Relaxed structures from a DFT study of Al(CH2CHCH2)I2 adsorbed on Al-terminated Ni2Al3(10-11)

They can include metastable forms and reference structures, such as a clean host or a free molecule. Learned potentials proposed many of the starting structures, and made any amorphous part.

A slab (Al61C3H5I2Ni30), relaxed in rev-vdW-DF2 with the first 50 atoms held:
101
Lattice="11.7163 0 0 -5.5533 10.3166 0 0 0 27.5" pbc="T T F"
Al 5.361 1.13 6
Al 1.908 3.193 6
Al -1.546 5.256 6
Al 6.716 7.32 6
Al 3.262 9.383 6
Al 2.685 0.572 6.108
Al 8.154 1.882 6.054
Al -0.769 2.635 6.108
Al 4.7 3.946 6.054
Al 7.493 4.698 6.108
Al 1.246 6.009 6.054
Al 4.039 6.762 6.108
Al -2.208 8.072 6.054
Al 0.585 8.825 6.108
Al 6.055 10.136 6.054
Ni 9.837 0.777 7.418
Ni 6.383 2.841 7.418
Ni 2.929 4.904 7.418
Ni -0.524 6.967 7.418
Ni -3.978 9.031 7.418
Ni 7.162 0.221 7.528
Ni 3.708 2.284 7.528
Ni 0.254 4.348 7.528
Ni -3.2 6.411 7.528
Ni 5.063 8.474 7.528
Al 2.598 0.427 8.839
Al -0.856 2.49 8.839
Al 7.407 4.553 8.839
Al 3.953 6.617 8.839
Al 0.499 8.68 8.839
Al 5.391 1.179 8.892
Al 8.184 1.932 8.946
Al 1.937 3.243 8.892
Al 4.73 3.995 8.946
Al -1.517 5.306 8.892
Al 1.276 6.059 8.946
Al 6.746 7.369 8.892
Al -2.178 8.122 8.946
Al 3.292 9.433 8.892
Al 6.085 10.185 8.946
Ni 7.074 0.074 10.257
Ni 3.62 2.138 10.257
Ni 0.166 4.201 10.257
Ni -3.287 6.264 10.257
Ni 4.975 8.328 10.257
Ni 0.945 1.582 10.366
Ni 9.207 3.645 10.366
Ni 5.753 5.708 10.366
Ni 2.299 7.771 10.366
Ni -1.155 9.835 10.366
Al 8.126 1.794 11.643
Al 4.643 3.867 11.642
Al -2.265 8.019 11.649
Al -0.832 2.513 11.727
Al 1.965 3.293 11.735
Al 7.416 4.563 11.69
Al -1.499 5.385 11.727
Al 1.19 5.927 11.666
Al 3.972 6.651 11.716
Al 6.788 7.407 11.741
Al 0.499 8.711 11.715
Al 5.994 10.022 11.709
Al 2.639 0.489 11.788
Al 5.437 1.222 11.76
Al 3.307 9.478 11.768
Ni 0.836 1.381 13.163
Ni 9.108 3.46 13.188
Ni 2.964 5.013 13.217
Ni 5.645 5.518 13.187
Ni 2.189 7.598 13.184
Ni -3.954 9.123 13.244
Ni 9.922 0.835 13.293
Ni 6.448 2.944 13.261
Ni -0.453 7.079 13.279
Ni -1.281 9.666 13.257
Al 5.293 1.168 14.441
Al 7.98 1.558 14.395
Al 1.874 3.186 14.355
Al 4.515 3.705 14.425
Al 7.58 4.836 14.413
Al -1.463 5.225 14.384
Al 6.615 7.375 14.394
Al -2.414 7.769 14.397
Al -0.761 2.637 14.54
Al 4.038 6.748 14.504
Al 0.668 8.952 14.456
Al 3.372 9.308 14.451
Al 1.16 5.825 14.581
Al 2.628 0.527 14.746
Al 6.029 10.061 14.78
C 2.043 0.335 16.724
C -4.964 10.117 16.684
Al 1.309 3.118 16.838
H 6.709 9.073 17.042
H -2.832 9.849 17.078
I -1.389 3.015 17.329
H -0.069 0.377 17.354
I 1.701 5.788 17.396
C 2.212 1.548 17.663
H 3.278 1.822 17.765
H 1.825 1.321 18.673

A slab (Al61C3H5I2Ni30), relaxed in rev-vdW-DF2 with the first 50 atoms held:
101
Lattice="11.7163 0 0 -5.5533 10.3166 0 0 0 27.5" pbc="T T F"
Al 5.361 1.13 6
Al 1.908 3.193 6
Al -1.546 5.256 6
Al 6.716 7.32 6
Al 3.262 9.383 6
Al 2.685 0.572 6.108
Al 8.154 1.882 6.054
Al -0.769 2.635 6.108
Al 4.7 3.946 6.054
Al 7.493 4.698 6.108
Al 1.246 6.009 6.054
Al 4.039 6.762 6.108
Al -2.208 8.072 6.054
Al 0.585 8.825 6.108
Al 6.055 10.136 6.054
Ni 9.837 0.777 7.418
Ni 6.383 2.841 7.418
Ni 2.929 4.904 7.418
Ni -0.524 6.967 7.418
Ni -3.978 9.031 7.418
Ni 7.162 0.221 7.528
Ni 3.708 2.284 7.528
Ni 0.254 4.348 7.528
Ni -3.2 6.411 7.528
Ni 5.063 8.474 7.528
Al 2.598 0.427 8.839
Al -0.856 2.49 8.839
Al 7.407 4.553 8.839
Al 3.953 6.617 8.839
Al 0.499 8.68 8.839
Al 5.391 1.179 8.892
Al 8.184 1.932 8.946
Al 1.937 3.243 8.892
Al 4.73 3.995 8.946
Al -1.517 5.306 8.892
Al 1.276 6.059 8.946
Al 6.746 7.369 8.892
Al -2.178 8.122 8.946
Al 3.292 9.433 8.892
Al 6.085 10.185 8.946
Ni 7.074 0.074 10.257
Ni 3.62 2.138 10.257
Ni 0.166 4.201 10.257
Ni -3.287 6.264 10.257
Ni 4.975 8.328 10.257
Ni 0.945 1.582 10.366
Ni 9.207 3.645 10.366
Ni 5.753 5.708 10.366
Ni 2.299 7.771 10.366
Ni -1.155 9.835 10.366
Al 1.192 5.936 11.644
Al 5.429 1.228 11.746
Al 8.103 1.793 11.681
Al -0.837 2.495 11.714
Al 1.945 3.312 11.744
Al 4.653 3.846 11.675
Al 7.431 4.577 11.714
Al 3.953 6.627 11.684
Al 6.759 7.428 11.746
Al -2.281 7.967 11.715
Al 0.501 8.687 11.696
Al 6.022 10.06 11.651
Al 2.628 0.499 11.784
Al -1.48 5.341 11.767
Al 3.332 9.473 11.766
Ni -1.277 9.67 13.134
Ni 0.848 1.382 13.246
Ni 9.116 3.464 13.194
Ni 5.657 5.546 13.153
Ni 2.191 7.586 13.196
Ni 9.877 0.889 13.302
Ni 6.451 2.939 13.251
Ni 3.01 5.006 13.255
Ni -0.491 7.067 13.288
Ni -3.902 9.1 13.252
Al 5.311 1.152 14.384
Al -0.667 2.775 14.443
Al 2.05 3.112 14.398
Al -1.638 5.312 14.448
Al 1.057 5.669 14.389
Al 4.138 6.902 14.409
Al 6.84 7.262 14.41
Al 0.606 8.932 14.418
Al 3.191 9.422 14.442
Al 5.879 9.808 14.396
Al 7.5 4.701 14.498
Al 8.022 1.727 14.61
Al 4.641 3.82 14.585
Al 2.655 0.473 14.757
Al -2.224 8.004 14.762
C -2.062 8.752 16.636
C -2.737 10.131 16.721
H -0.973 8.868 16.825
Al 4.981 1.622 16.872
H -3.812 9.983 16.959
I 4.792 4.365 17.307
I 7.798 1.745 17.408
H -2.423 8.066 17.425
C 3.451 0.732 17.784
H 2.767 1.55 18.076
H 3.713 0.174 18.7

A slab (Al61C3H5I2Ni30), relaxed in rev-vdW-DF2 with the first 50 atoms held:
101
Lattice="11.7163 0 0 -5.5533 10.3166 0 0 0 27.5" pbc="T T F"
Al 5.361 1.13 6
Al 1.908 3.193 6
Al -1.546 5.256 6
Al 6.716 7.32 6
Al 3.262 9.383 6
Al 2.685 0.572 6.108
Al 8.154 1.882 6.054
Al -0.769 2.635 6.108
Al 4.7 3.946 6.054
Al 7.493 4.698 6.108
Al 1.246 6.009 6.054
Al 4.039 6.762 6.108
Al -2.208 8.072 6.054
Al 0.585 8.825 6.108
Al 6.055 10.136 6.054
Ni 9.837 0.777 7.418
Ni 6.383 2.841 7.418
Ni 2.929 4.904 7.418
Ni -0.524 6.967 7.418
Ni -3.978 9.031 7.418
Ni 7.162 0.221 7.528
Ni 3.708 2.284 7.528
Ni 0.254 4.348 7.528
Ni -3.2 6.411 7.528
Ni 5.063 8.474 7.528
Al 2.598 0.427 8.839
Al -0.856 2.49 8.839
Al 7.407 4.553 8.839
Al 3.953 6.617 8.839
Al 0.499 8.68 8.839
Al 5.391 1.179 8.892
Al 8.184 1.932 8.946
Al 1.937 3.243 8.892
Al 4.73 3.995 8.946
Al -1.517 5.306 8.892
Al 1.276 6.059 8.946
Al 6.746 7.369 8.892
Al -2.178 8.122 8.946
Al 3.292 9.433 8.892
Al 6.085 10.185 8.946
Ni 7.074 0.074 10.257
Ni 3.62 2.138 10.257
Ni 0.166 4.201 10.257
Ni -3.287 6.264 10.257
Ni 4.975 8.328 10.257
Ni 0.945 1.582 10.366
Ni 9.207 3.645 10.366
Ni 5.753 5.708 10.366
Ni 2.299 7.771 10.366
Ni -1.155 9.835 10.366
Al 2.614 0.441 11.699
Al 8.097 1.778 11.678
Al -0.843 2.511 11.709
Al 1.986 3.289 11.742
Al 4.656 3.869 11.652
Al 7.413 4.574 11.702
Al -1.497 5.37 11.74
Al 1.19 5.914 11.693
Al 3.965 6.641 11.721
Al -2.257 7.998 11.65
Al 0.515 8.703 11.719
Al 5.989 10.036 11.677
Al 5.41 1.228 11.772
Al 6.778 7.409 11.771
Al 3.313 9.469 11.765
Ni 0.857 1.401 13.131
Ni 9.091 3.482 13.136
Ni 5.654 5.538 13.198
Ni 2.183 7.578 13.221
Ni -1.256 9.665 13.203
Ni 9.882 0.854 13.269
Ni 6.459 2.926 13.289
Ni 2.972 5.017 13.292
Ni -0.451 7.066 13.282
Ni -3.942 9.14 13.288
Al 2.748 0.688 14.439
Al -0.736 2.689 14.43
Al 1.873 3.201 14.402
Al 4.531 3.665 14.41
Al 7.563 4.805 14.445
Al -1.525 5.235 14.399
Al -2.38 7.795 14.41
Al 3.273 9.387 14.446
Al 5.416 1.109 14.468
Al 4.082 6.828 14.48
Al 6.667 7.359 14.466
Al 0.635 8.902 14.478
Al 8.096 1.749 14.608
Al 5.969 10.028 14.608
Al 1.104 5.784 14.665
Al -0.752 2.713 16.899
C 1.164 6.071 16.944
H 2.128 6.586 16.854
H 0.303 6.724 17.119
I 0.251 0.21 17.417
I 8.3 2.324 17.427
H 2.128 4.268 17.524
C 1.175 4.815 17.542
C 0.061 4.133 18.157
H -0.775 4.794 18.43
H 0.374 3.511 19.011

A slab (Al61C3H5I2Ni30), relaxed in rev-vdW-DF2 with the first 50 atoms held:
101
Lattice="11.7163 0 0 -5.5533 10.3166 0 0 0 27.5" pbc="T T F"
Al 5.361 1.13 6
Al 1.908 3.193 6
Al -1.546 5.256 6
Al 6.716 7.32 6
Al 3.262 9.383 6
Al 2.685 0.572 6.108
Al 8.154 1.882 6.054
Al -0.769 2.635 6.108
Al 4.7 3.946 6.054
Al 7.493 4.698 6.108
Al 1.246 6.009 6.054
Al 4.039 6.762 6.108
Al -2.208 8.072 6.054
Al 0.585 8.825 6.108
Al 6.055 10.136 6.054
Ni 9.837 0.777 7.418
Ni 6.383 2.841 7.418
Ni 2.929 4.904 7.418
Ni -0.524 6.967 7.418
Ni -3.978 9.031 7.418
Ni 7.162 0.221 7.528
Ni 3.708 2.284 7.528
Ni 0.254 4.348 7.528
Ni -3.2 6.411 7.528
Ni 5.063 8.474 7.528
Al 2.598 0.427 8.839
Al -0.856 2.49 8.839
Al 7.407 4.553 8.839
Al 3.953 6.617 8.839
Al 0.499 8.68 8.839
Al 5.391 1.179 8.892
Al 8.184 1.932 8.946
Al 1.937 3.243 8.892
Al 4.73 3.995 8.946
Al -1.517 5.306 8.892
Al 1.276 6.059 8.946
Al 6.746 7.369 8.892
Al -2.178 8.122 8.946
Al 3.292 9.433 8.892
Al 6.085 10.185 8.946
Ni 7.074 0.074 10.257
Ni 3.62 2.138 10.257
Ni 0.166 4.201 10.257
Ni -3.287 6.264 10.257
Ni 4.975 8.328 10.257
Ni 0.945 1.582 10.366
Ni 9.207 3.645 10.366
Ni 5.753 5.708 10.366
Ni 2.299 7.771 10.366
Ni -1.155 9.835 10.366
Al 4.659 3.862 11.649
Al 1.187 5.93 11.627
Al -2.261 7.982 11.632
Al 6.006 10.057 11.645
Al 2.614 0.453 11.723
Al 8.1 1.783 11.692
Al -0.847 2.496 11.703
Al 7.409 4.559 11.697
Al 3.958 6.636 11.697
Al 0.517 8.715 11.725
Al 5.421 1.239 11.754
Al 1.955 3.3 11.755
Al -1.5 5.335 11.765
Al 6.768 7.407 11.771
Al 3.343 9.472 11.752
Ni 0.858 1.381 13.22
Ni 9.107 3.472 13.193
Ni 5.63 5.55 13.196
Ni -0.489 7.028 13.217
Ni 2.165 7.582 13.189
Ni -1.271 9.634 13.194
Ni 9.854 0.901 13.29
Ni 6.479 2.915 13.275
Ni 3.004 4.995 13.25
Ni -3.951 9.121 13.251
Al 5.45 1.07 14.428
Al -0.671 2.738 14.424
Al 1.987 3.148 14.436
Al 4.582 3.666 14.426
Al 7.526 4.805 14.426
Al 1.079 5.697 14.385
Al 4.065 6.911 14.435
Al -2.383 7.795 14.399
Al 3.093 9.474 14.405
Al 5.825 9.855 14.41
Al -1.559 5.245 14.472
Al 6.686 7.329 14.481
Al 2.722 0.562 14.556
Al 0.542 8.753 14.565
Al 8.095 1.806 14.736
Al 5.227 0.485 16.863
H 9.473 2.199 16.86
C 8.378 2.27 16.9
H 8.008 3.304 16.941
I 0.238 8.167 17.334
I 2.521 0.332 17.401
C 7.747 1.335 17.736
H 8.281 0.393 17.918
C 6.435 1.439 18.278
H 6.023 2.456 18.344
H 6.249 0.835 19.176
